| formula | symmetry | case | method | remark | result |
|---|---|---|---|---|---|
| amorphous InGaZnO4 | - | O atom (bonded to 1 In, 1 Ga and 2 Zn; 3.41 Å from the defect) at an O vacancy holding one H (charge +1; as H on metal; the missing O was bonded to 1 In, 1 Ga and 1 Zn; nearest metals Ga at 1.7 Å, Zn at 2.1 Å, In at 2.3 Å, Zn at 2.8 Å and Zn at 3.0 Å) | LAK on r2SCAN geometries | such values missed their lab check; a learned potential made the glass | electric quadrupole coupling constant C_Q of the O-17 nucleus 2.58 MHz |
| the gas-phase ligand exchange TiBr4 + BCl3 → TiBr3Cl + BBrCl2 | - | - | ωB97X-D3(BJ) | - | Ti–Br interatomic distance for the bond that reacts in the first reactant 2.30 Å; Mayer bond order of the reacting Ti-Br bond in the first reactant 1.24; Ti Hirshfeld charge (first reactant) 0.30 e; r(B-Cl) for the reacting bond of reactant 2 1.74 Å; Mayer bond order of the reacting B-Cl bond in the second reactant 1.33; Hirshfeld (stockholder) charge of boron in the second reactant 0.16 e |
| amorphous SiO2 at a free-OH density of 1.4 nm⁻² | - | reaction Si* + 2 B(CH3)3(g) → [2 B in Si's place, with 2 CH3 adsorbed]* + Si(CH3)4(g) at a top Si atom (originally bonded to 4 O), 1.45 nm² supercell | r2SCAN+rVV10 | not checked against measurements; a state may be metastable; one patch of a glass that a learned potential made; the site is in a strained three-membered ring; the surface is metastable, as it has a lower form | reaction energy of the conversion -2.44 eV |
| wurtzite GaN doped with Ca on 6.25% of cation sites and charge-compensated by vacancies on 2.08% of the N sites | - | zero external stress, random alloy modelled by one Ga45Ca3N47 SQS | r2SCAN+rVV10 | not checked against measurements | thickness-mode electromechanical coupling coefficient kt² 3.4 % |
| Lu6MoSb2 | P-62m | r2SCAN structure | GGA-PBEsol | without dispersion, so weakly bound layers or chains may lie too far apart | ρ₀λ product along a (constant mean free path approximation) 61.1 ×10⁻¹⁶ Ω m²; ρ₀λ product along c (constant mean free path approximation) 141 ×10⁻¹⁶ Ω m²; ρ×λ figure of merit (constant mean free path, from the isotropic average of the conductivity tensor) 75.3 ×10⁻¹⁶ Ω m² |
| bare (010) surface plane of NiSi (Pnma indexing, shortest cell edge along b) | - | (dimethylamino)trimethylsilane adsorbed, 1.13 nm² slab cell, gas phase at 10 Pa | transition-state theory on rev-vdW-DF2//r2SCAN+rVV10 | not checked against measurements; the slab has a lower form | log10 of the fractional coverage of physisorbed or chemisorbed intact molecules in equilibrium with the gas at 250 °C, not counting reactions -3.4 |
| SiF3N(CH3)2 adsorbed on Si-terminated CoSi2(111) | - | - | detailed balance with unit sticking on optB88-vdW//rev-vdW-DF2 | the same calculation in rev-vdW-DF2 missed its lab check on binding energies | log10(k_d/s⁻¹) for desorption at 200 °C 11.4; log10(k_d/s⁻¹) for desorption at 300 °C 12.3; log10(k_d/s⁻¹) for desorption at 400 °C 13.0 |
| bare Ru(0001) | - | C atom (bonded to H and 2 C, and to Ru of the surface) of intact adsorbed hexafluoroacetylacetone (enol), coverage 0.99 per nm² | r2SCAN ΔSCF on r2SCAN+rVV10 geometries | its lab check passed, but had no case like this | C 1s core-level binding energy relative to E_F (calibrated against one experimental peak) 284.34 eV |